Formula & Space group & Case & Method & Remark & ¹⁷⁷Hf isotropic hyperfine parameter a$_{iso}$ [MHz] & ¹⁷⁷Hf dipolar HFC A$_{dip}$ (A∥ = A$_{iso}$ + 2A_dip) [MHz] \\
\hline
HfZrO$_{4}$ & Pc & Si$_{\mathrm{Hf}}$-V$_{\mathrm{O}}$ complex, polar orthorhombic phase, Hf and Zr in alternate (001) planes, charge +1, spin 1/2, on the O site with 2 Hf and 2 Zr at a mean 2.19 Å, about C1 symmetry, nucleus: Hf with 6 O at 2.02 to 2.28 Å, with the most spin & PBEsol on HSE06 geometries & hardly checked against measurements for such a metal; this charge is never the stable one; the isotropic part lacks core polarization & 130 & 10.8 \\
HfO2 & Pca21 & F on O's site next to interstitial H, charge -1, spin 1/2, on the O site with 3 Hf at a mean 2.10 Å, about C1 symmetry, nucleus: Hf with 7 O at 2.03 to 2.26 Å, 5.88 Å from the atom with the most spin & hybrid DFT (HSE06) & hardly checked against measurements for such a metal; this charge is never the stable one; the electron may be partly the host's own; the orbital term is left out, and may be large; the isotropic part lacks core polarization & 23.3 & 0.43 \\